an Al vacancy near the interface of pseudomorphic Al$_{0.25}$Ga$_{0.75}$N on GaN(0001) (3.5 Å inside Al$_{0.25}$Ga$_{0.75}$N, measured from interface 2 with the N-polar (000-1) face of GaN, bonded to 4 N) was studied in DFT-HSE06 (remark: one site in one model; the defect moves or rebonds away from this site), where its net spin moment of the cell at charge +2 equals 1 μ_B, its d$_{min}$(N–N) across the vacancy, q = +2 equals 1.41 Å and its largest Hirshfeld atomic magnetic moment, on N, in charge state +2 equals 0.42 μ_B.

Within DFT-HSE06, N on O's site with added H near the interface of amorphous SiO2 on β-Ga2O3(-201) (β-Ga$_{2}$O$_{3}$, d = 3.1 Å from interface 1) (remark: one site in one model) is found to have a net spin moment of the cell at charge 0 of 0.00 μ_B.

an S vacancy with added 2 F near the interface of amorphous HfO2 on monolayer MoS2 (1.5 Å into the monolayer MoS2 from interface 1) was studied in HSE06+D3(BJ) (remark: one site in one model), where its net spin moment of the cell at charge +1 equals 1 μ_B and its largest Hirshfeld atomic magnetic moment, on O, in charge state +1 equals 0.64 μ_B.

Within DFT-HSE06, interstitial oxygen near the interface between SiO$_{2}$ and Si(110) (1.2 Å deep in the Si from interface 2, bonds to 2 Si at charge 0 vs. 2 Si at charge -2) (remark: one site in one model; its rebonding leaves an atom further out short of a bond; a charge may be bound only by the small cell) is found to have a net spin moment of the cell at charge -1 of 1 μ_B, a nearest-neighbour distance of the O atom (O–Si), q = -1 of 1.665 Å, an atomic charge of O in the intrinsic atomic orbital basis, charge state -1 of -0.94 e and a largest Hirshfeld atomic magnetic moment, on Si, in charge state -1 of 0.24 μ_B.

a three-N-backbonded Ga dangling bond plus SH near the interface between SiO$_{2}$ and the polar faces of GaN (d = 0.6 Å into GaN, interface 1: Ga-polar GaN(0001)/SiO$_{2}$) was studied in DFT-HSE06 (remark: one site in one model; the passivant also bonds to other atoms; its depth differs with its charge), where its net spin moment of the cell at charge +1 equals 1 μ_B and its largest Hirshfeld atomic magnetic moment, on S, in charge state +1 equals 0.43 μ_B.

a Si-site vacancy close to the SiO$_{2}$/Si$_{0.5}$Ge$_{0.5}$(001) interface with relaxed Si$_{0.5}$Ge$_{0.5}$ (1.8 Å into the Si0.5Ge0.5 from interface 2, at a site bonded to 1 Ge + 1 O + 2 Si) was studied in DFT-HSE06 (remark: one site in one model), where its net spin moment of the cell at charge -1 equals 1 μ_B, its shortest distance between neighboring atoms across the vacancy, O-Si, charge state -1 equals 1.69 Å and its largest Hirshfeld atomic magnetic moment, on Si, in charge state -1 equals 0.28 μ_B.

near-interface W_Si in the SiO$_{2}$/Si$_{3}$N$_{4}$ system (d = 1.2 Å from interface 2 into a-SiO$_{2}$, first shell 1 N / 3 O) was studied in DFT-HSE06 (remark: one site in one model), where its net spin moment of the cell at charge +1 equals 1 μ_B, its nearest-neighbour distance of the W atom (W–O), q = +1 equals 1.833 Å, its atomic charge of W in the intrinsic atomic orbital basis, charge state +1 equals 1.80 e and its largest Hirshfeld atomic magnetic moment, on W, in charge state +1 equals 0.79 μ_B.

an extra Ag atom in amorphous SiOₓ with x = 1.5 (charge 0, mean over cells' lowest sites) was studied in DFT-r2SCAN (remark: the glass is a bond-switching model; charge or spin leaves the guest in some cells), where its total magnetisation equals 1 μ_B.

Within DFT-HSE06, an O vacancy with added N near the interface of amorphous HfO2 on amorphous InGa3Zn2O8 (2.5 Å into the amorphous InGa3Zn2O8 from interface 1) (remark: one site in one model; its depth differs with its charge) is found to have a net spin moment of the cell at charge +5 of 0.00 μ_B, a nearest-neighbour distance of the N atom (N–O), q = +5 of 1.213 Å and an atomic charge of N in the intrinsic atomic orbital basis, charge state +5 of 0.38 e.

Within DFT-HSE06, Ga adsorbed on free-standing single-layer 2H-MoTe$_{2}$ (remark: such sites, shapes and spins missed their lab check) is found to have a total magnetic moment (spin only) in charge state +1 of 0.0 μ_B, a Ga–Te bond length to the nearest neighbor (q = +1) of 2.99 Å, a z(Ga) − z(outer atomic plane), charge state q = +1 of 2.14 Å, a Bader charge on Ga (q = +1) of 0.56 e, a Ga–Te bond length to the nearest neighbor (q = 0) of 2.93 Å and a z(Ga) − z(outer atomic plane), charge state q = 0 of 2.07 Å.

Within DFT-HSE06, interstitial oxygen near the interface between HfO$_{2}$ and Si(001) (0.9 Å into the Si from interface 2, lower (001) face of Si against HfO$_{2}$, bonded to 2 Si at charge 0 and to 2 Si at charge -2) (remark: one site in one model; its rebonding leaves an atom further out short of a bond) is found to have a net spin moment of the cell at charge -1 of 1 μ_B, a nearest-neighbour distance of the O atom (O–Si), q = -1 of 1.700 Å, an atomic charge of O in the intrinsic atomic orbital basis, charge state -1 of -0.95 e and a largest Hirshfeld atomic magnetic moment, on Si, in charge state -1 of 0.27 μ_B.

Within DFT-HSE06, V_O–S complex near the a-Al$_{2}$O$_{3}$/a-InGaZnO$_{4}$ interface (a-InGaZnO$_{4}$ side of interface 1, d = 0.2 Å) (remark: one site in one model; the passivant doesn't stay bonded at the defect; its depth differs with its charge) is found to have a net spin moment of the cell at charge +6 of 0.00 μ_B, a nearest-neighbour distance of the S atom (S–O), q = +6 of 1.504 Å and an atomic charge of S in the intrinsic atomic orbital basis, charge state +6 of 1.72 e.

an O vacancy with extra N near the Ga-terminated GaAs(001)/Al$_{2}$O$_{3}$ interface (0.1 Å into the amorphous Al2O3 from interface 1, the upper cation-terminated (001) face of GaAs against Al2O3) was studied in DFT-HSE06 (remark: one site in one model), where its net spin moment of the cell at charge -1 equals 0.00 μ_B, its nearest-neighbour distance of the N atom (N–Al), q = -1 equals 1.811 Å and its atomic charge of N in the intrinsic atomic orbital basis, charge state -1 equals -0.99 e.

Within DFT-HSE06, an O vacancy with added F near the interface of monoclinic HfO2(001) on amorphous SiO2 (0.5 Å into the monoclinic HfO2 from interface 2) (remark: one site in one model) is found to have a net spin moment of the cell at charge +1 of 0.00 μ_B, a nearest-neighbour distance of the F atom (F–Si), q = +1 of 1.716 Å and an atomic charge of F in the intrinsic atomic orbital basis, charge state +1 of -0.49 e.

an N dangling bond (backed by two Si) with Se in place of the N near the interface of nitrided SiO2 on Si0.75Ge0.25(110) strained to Si (0.2 Å into the Si0.75Ge0.25 from interface 2) was studied in DFT-HSE06 (remark: one site in one model), where its net spin moment of the cell at charge 0 equals 0.00 μ_B, its nearest-neighbour distance of the Se atom (Se–Si), q = 0 equals 2.213 Å and its atomic charge of Se in the intrinsic atomic orbital basis, charge state 0 equals -0.30 e.

Within DFT-HSE06, P_Si associated with H near the HfO$_{2}$/SiO$_{2}$/Si$_{0.75}$Ge$_{0.25}$(001) interface, Si$_{0.75}$Ge$_{0.25}$ strained to Si (7.3 Å into the Si$_{0.75}$Ge$_{0.25}$ from interface 1, its upper (001) face against SiO$_{2}$) (remark: one site in one model; the passivant doesn't stay bonded at the defect; its depth differs with its charge) is found to have a net spin moment of the cell at charge 0 of 0.00 μ_B.

Si-site C complexed with H in the vicinity of the interface between SiO$_{2}$ and basal-plane 4H-SiC (4H-SiC(000-1) C-face/SiO$_{2}$, interface no. 2, 1.4 Å on the semiconductor side) was studied in DFT-HSE06 (remark: one site in one model), where its net spin moment of the cell at charge -1 equals 0.00 μ_B.

Ga on Si's site near the interface of amorphous SiO2 on amorphous InGaZnO4 (0.1 Å into the amorphous SiO2 from interface 1, at a site bonded to 4 O) was studied in DFT-HSE06 (remark: one site in one model), where its net spin moment of the cell at charge 0 equals 1 μ_B, its nearest-neighbour distance of the Ga atom (Ga–O), q = 0 equals 1.781 Å, its atomic charge of Ga in the intrinsic atomic orbital basis, charge state 0 equals 1.11 e and its largest Hirshfeld atomic magnetic moment, on O, in charge state 0 equals 0.62 μ_B.

a lone C atom on monolayer h-BN (free-standing) with an SW (5-7-7-5) defect (from-below landing site, relaxed defect with distinguishable upper and lower sides) was studied in r2SCAN+rVV10 (remark: bonds of the sheet break open; the atom heals the defect), where its total magnetization equals 2 μ_B.

Pt on Si's site near the interface of pseudomorphic Si0.75Ge0.25 on Si(001) (1.9 Å into the Si from interface 1, Si coordination 4) was studied in DFT-HSE06 (remark: one site in one model), where its net spin moment of the cell at charge +2 equals 0.00 μ_B, its nearest-neighbour distance of the Pt atom (Pt–Si), q = +2 equals 2.364 Å and its atomic charge of Pt in the intrinsic atomic orbital basis, charge state +2 equals 0.26 e.

Within DFT-HSE06, In on As's site near the interface of HfO2 on In-terminated InAs(001) (1.1 Å into the InAs from interface 2, the lower cation-terminated (001) face of InAs against HfO2, at a site bonded to 4 In) (remark: one site in one model) is found to have a net spin moment of the cell at charge -2 of 0.00 μ_B, a shortest bond distance from the In atom, to a neighboring In, charge state -2 of 2.695 Å and an atomic charge of In in the intrinsic atomic orbital basis, charge state -2 of -0.42 e.

Within DFT-HSE06, free-standing puckered GeS ML with Al at one Ge site (remark: such sites, shapes and spins missed their lab check) is found to have a total magnetic moment (spin only) in charge state -1 of 0.0 μ_B, an Al–S bond length to the nearest neighbor (q = -1) of 2.21 Å and a Bader charge on Al (q = -1) of 2.31 e.

a V_O–N complex near the a-Al$_{2}$O$_{3}$/bixbyite In$_{2}$O$_{3}$(001) interface (a-Al$_{2}$O$_{3}$ side of interface 1, d = 1.2 Å) was studied in DFT-HSE06 (remark: one site in one model; the passivant doesn't stay bonded at the defect), where its net spin moment of the cell at charge +5 equals 0.00 μ_B, its nearest-neighbour distance of the N atom (N–O), q = +5 equals 1.190 Å and its atomic charge of N in the intrinsic atomic orbital basis, charge state +5 equals 0.36 e.

Within DFT-HSE06, Ga vacancy point defect near the junction of GaN(0001) and Al$_{0.5}$Ga$_{0.5}$N lattice-coherent with it in the plane (in Al$_{0.5}$Ga$_{0.5}$N, 4.1 Å from interface 1 (GaN (0001), Ga face, against Al$_{0.5}$Ga$_{0.5}$N), 4 N first neighbours) (remark: one site in one model) is found to have a net spin moment of the cell at charge -1 of 2 μ_B, a d$_{min}$(N–N) across the vacancy, q = -1 of 3.45 Å and a largest Hirshfeld atomic magnetic moment, on N, in charge state -1 of 0.72 μ_B.